Calculated properties

When Ti7MnAl24 (space group P4/mmm) is calculated with r2SCAN, the V/N is 15.5 Å³ per atom. We ran r2SCAN on Ba2ReO3N (space group Immm) and found that its V/N is 15.3 Å³ per atom.